First-principles data

SrCaMgSbAs (Cmc21)
functional: r²SCAN and r²SCAN+rVV10
remark: signs depend on the cell's orientation
r33 (electronic contribution): 0.81 pm/V
r51 (electronic contribution): 1.13 pm/V
r23 (electronic contribution): -0.14 pm/V
r13 (electronic contribution): 1.08 pm/V
r42 (electronic contribution): -0.14 pm/V

Na4RuH6 (R-3c)
functional: DFT (r2SCAN)
mean phonon frequency ⟨ω⟩ for Na atoms: 165 cm-1
mean phonon frequency ⟨ω⟩ for Ru atoms: 170 cm-1
mean phonon frequency ⟨ω⟩ for H atoms: 987 cm-1

dicopper tin trisulfide (Cmc2$_1$), free holes
functional: r²SCAN with spin–orbit coupling
remark: The undoped crystal's own electrons and holes change the coefficient by 10 μV/K or more up to 10¹⁹ per cm³ at 300 K, up to 10²⁰ at 600 K and up to 10²⁰ at 900 K, and the second set's often at heavier doping and lower temperature too. Those values, of which some even have their sign reversed, hang on the gap, and on giving electrons and holes the same relaxation time. r2SCAN usually makes a gap too narrow. HSE06 gives these bands a gap of 0.70 eV
maximum power factor divided by relaxation time at 300 K with a Seebeck coefficient magnitude of at least 100 μV/K: 12 ×10¹⁰ W/(m K² s)

In$_3$AsP$_2$ (Cc), free holes
functional: r²SCAN with spin–orbit coupling
remark: The undoped crystal's own electrons and holes change the coefficient by 10 μV/K or more up to 10¹⁸ per cm³ at 900 K, and the second set's often at heavier doping and lower temperature too. Those values hang on the gap, and on giving electrons and holes the same relaxation time. r2SCAN usually makes a gap too narrow. HSE06 gives these bands a gap of 1.02 eV
(S²σ/τ)_max at T = 300 K: 11 ×10¹⁰ W/(m K² s)
(S²σ/τ)_max at T = 600 K: 36 ×10¹⁰ W/(m K² s)
(S²σ/τ)_max at T = 900 K: 63 ×10¹⁰ W/(m K² s)